First-principles data

We ran HISS on BiFe2SbO8 [No. 71] (remark: not the ground state; doubtful: the cell and its end members may not have kept one structure) and found that its energy of mixing from FeBiO4 and FeSbO4 in the Cmmm structure is 3.225 meV/atom.